DFT results

the gas-phase ligand exchange Sn(CH3)4 + SiCl(CH3)3 → Sn(CH3)3Cl + Si(CH3)4 was studied in transition-state theory with Eckart tunneling on PBE0-D3(BJ)//ωB97X-D3(BJ) (remark: not checked against measurements), where its decadic logarithm of the reaction rate constant in cm³ per molecule per second at 100 °C in the high-pressure limit equals -42.2, its decadic logarithm of the reaction rate constant in cm³ per molecule per second at 200 °C in the high-pressure limit equals -36.5, its decadic logarithm of the reaction rate constant in cm³ per molecule per second at 300 °C in the high-pressure limit equals -32.7 and its decadic logarithm of the reaction rate constant in cm³ per molecule per second at 400 °C in the high-pressure limit equals -30.0.

Within HSE06, Ti on Hf's site next to a vacancy of O in HfSiO4 (space group I41/amd) (charge +1, spin 1/2, about Cs symmetry, nucleus: Ti with 7 O at 2.02 to 2.50 Å, part of the defect and with the most spin) is found to have a spin-up minus spin-down electron count in the atom's Voronoi cell of 0.920 electrons, a s-orbital spin population in the atom's PAW sphere of 0.005 electrons, an integrated p spin density inside the atomic PAW sphere of 0.007 electrons and a d-orbital spin population in the atom's PAW sphere of 0.874 electrons.